DFT results

r²SCAN gives monoclinic RbKSe₅ (Cm, monoclinic) an electron band mass of 0.57 m_e. MS2 predicts that trigonal LiRhSe₂ (P3̄m1, trigonal) (remark: doubtful) has an electron band mass of 0.54 m_e. r²SCAN+SOC predicts that monoclinic BaSiSe₃ (C2/m, monoclinic) has an electron band mass of 0.73 m_e. r²SCAN predicts that rhombohedral CaZn₂TeO₆ (R3, rhombohedral) has an electron band mass of 0.34 m_e. LDA predicts that a sheet of Mg2BrI3 (Pm) (1 layer) (remark: doubtful) has an electron band mass of 0.40 m_e. GGA-PBEsol predicts that monoclinic Ga₄AlP₃Sb₂ (Cm, monoclinic) has an electron band mass of 0.23 m_e. r²SCAN gives a sheet of WMo2Se4Te2 (Cm) (1 layer) an electron band mass of 0.52 m_e. GGA-PBEsol predicts that orthorhombic Ag₂SiSeTe₂ (Cmc2₁, orthorhombic) (remark: doubtful: the gap is so narrow that the bands may be inverted) has an electron band mass of 0.07 m_e. mBEEF predicts that trigonal Zr₆N₆TeS₂ (P3̄1m, trigonal) has an electron band mass of 0.43 m_e. AM05 gives orthorhombic SrAu₂SnS₄ (I222, orthorhombic) an electron band mass of 0.45 m_e. r²SCAN+rVV10 predicts that PdPtSe2O6 (P-1) has an electron band mass of 1.49 m_e. PBEsol+D3 gives orthorhombic Mg₂CdSe₂Te (Cmc2₁, orthorhombic) an electron band mass of 0.15 m_e. AM05 gives monoclinic Sr₄Zn₂Sb₃P (Cm, monoclinic) an electron band mass of 0.68 m_e. SCAN+rVV10 predicts that monoclinic H₂Al₂TeSeO₁₀ (C2, monoclinic) has an electron band mass of 0.58 m_e. HSE06 gives KBaSb (F-43m) an electron band mass of 0.23 m_e. LDA predicts that a freestanding sheet of trigonal arsenic triselenide (P3̄m1, trigonal) (1L) has an electron band mass of 0.10 m_e. HSE06 gives cubic Na₆TeSeH₂ (Fm3̄m, cubic) an electron band mass of 0.30 m_e. TM gives BaTa2O6 (P-31m) (remark: doubtful) an electron band mass of 2.28 m_e. r²SCAN predicts that KScSeTe (R3m) has an electron band mass of 0.69 m_e. HISS gives tetragonal HgP₂ (P4₃2₁2, tetragonal) (remark: doubtful) an electron band mass of 0.22 m_e. GGA-PBEsol predicts that cubic BaSr₃Po₄ (Pm3̄m, cubic) has an electron band mass of 0.33 m_e. rev-vdW-DF2 predicts that a freestanding sheet of rhombohedral chromium(III) chloride (1L) (remark: doubtful) has an electron band mass of 3.22 m_e. LDA gives rhombohedral SnGe₄S₂Te₃ (R3m, rhombohedral) an electron band mass of 0.31 m_e. AM05 gives triclinic Mg₂Cd₆TeSSe₆ (P1, triclinic) an electron band mass of 0.11 m_e.